DFT results

MgZnSi2N4 (Pc), +1.2% uniaxial strain along [010] by PET-OMat-S (machine-learned potential) -> E(ε) − E(0) 1.331 meV atom⁻¹, uniaxial stress (tension positive) 3.350 GPa
beta1-V2H, +1.5% (001) biaxial strain by PET-MAD-S 1.6 (machine-learned potential) -> E(ε) − E(0) 2.806 meV atom⁻¹, half-trace of the in-plane stress tensor (compression negative) 3.142 GPa
Pb3Ti2SnO9 (P4mm, no. 99), +1.5% (001) biaxial strain by DFT-r2SCAN (remark: doubtful: it includes the strain energy of another functional's geometry) -> E(ε) − E(0) 1.955 meV atom⁻¹
SnBi2Te4 (I-4m2, no. 119), uniaxial [001] strain of +1% by DFT-PBEsol -> E(ε) − E(0) 0.984 meV atom⁻¹, uniaxial stress (tension positive) 0.928 GPa
Mg2ZnO3 (P-3m1, no. 164), +1.5% (0001) biaxial strain, out-of-plane dimension fixed by rigid-ion Morse (force field) -> E(ε) − E(0) 5.335 meV atom⁻¹, half-trace of the in-plane stress tensor (compression negative) 5.868 GPa
Nb3W3Co6Ag (Cm, no. 8), +6.75% [010]/[001] shear strain by PET-MAD-S 1.6 (machine-learned potential) -> E(ε) − E(0) 16.24 meV atom⁻¹, shear stress σs 5.621 GPa
demicheleite-(I) (BiSI) (Pnma), -4.5% uniaxial strain along [100] by PET-OMAD-S+D3(BJ) (machine-learned potential) (remark: doubtful: it relaxed to a cell whose proportions differ from the given one's by over 8%) -> E(ε) − E(0) 8.196 meV atom⁻¹, uniaxial stress (tension positive) -2.195 GPa
InAlPSb (Pmm2, no. 25), -1% (001) biaxial strain by PET-OMat-S (machine-learned potential) -> E(ε) − E(0) 1.306 meV atom⁻¹, half-trace of the in-plane stress tensor (compression negative) -0.766 GPa
CdCuO2 (P3m1, no. 156), uniaxial [0001] strain of +2.4%, laterally clamped by DFT (LDA) (remark: doubtful) -> E(ε) − E(0) 5.532 meV atom⁻¹, uniaxial stress (tension positive) 5.393 GPa
Ti3Ta3Ru4Cu2 (P-3m1, no. 164), +1.2% (0001) biaxial strain by DFT-r2SCAN -> E(ε) − E(0) 4.758 meV atom⁻¹, half-trace of the in-plane stress tensor (compression negative) 4.103 GPa
Hf2Sn2Se3S5 (Cm, no. 8), +4.5% [010]/[100] shear strain by PBE+D3(BJ) -> E(ε) − E(0) 4.849 meV atom⁻¹, shear stress σs 1.477 GPa
rock-salt SnTe (Fm-3m), +2% biaxial strain in the (110) plane by DFT-r2SCAN -> E(ε) − E(0) 7.038 meV atom⁻¹, half-trace of the in-plane stress tensor (compression negative) 1.714 GPa